First-principles data

- scandium monogermanide (ScGe) in Pnma, no. 62, (001) slab, 8.1 Å thin film: HSE06 (remark: doubtful: it includes the strain energy of another functional's geometry) surface energy γ 1.73 J m-2
- CaYCuTe$_{3}$ in P2$_{1}$/m, no. 11, (010) slab, 6.3 Å thin film: r2SCAN+rVV10+SOC (remark: doubtful: it includes the strain energy of another functional's geometry) surface energy γ 0.86 J m-2
- TiCoNi$_{4}$Al$_{4}$ in Cm, no. 8, (010) slab, 8.1 Å thin film: vdW-DF2 (remark: doubtful: it includes the strain energy of another functional's geometry) surface energy γ 1.33 J m-2
- LaRhGa$_{3}$ in I4mm, no. 107, (100) slab, 4.3 Å thin film: HSE06 (remark: doubtful: it includes the strain energy of another functional's geometry) surface energy γ 1.25 J m-2
- Ta$_{3}$Mo$_{2}$Rh in P4/mmm, no. 123, (110) slab, 9.1 Å thin film: PBEsol surface energy γ 2.77 J m-2
- Y$_{4}$Pd$_{2}$Ag in R$\bar{3}$m, no. 166, (10$\bar{1}$1) slab, 4.2 Å thin film: HSE06 (remark: doubtful: it includes the strain energy of another functional's geometry) surface energy γ 0.99 J m-2
- InGa$_{4}$AlSb$_{6}$ in Cm, no. 8, (010) slab, 13.1 Å thin film: r2SCAN surface energy γ 0.45 J m-2
- Ti2Mo3 in R-3m, (11-20) surface, 8.8 Å film: r2SCAN surface energy γ 2.49 J m-2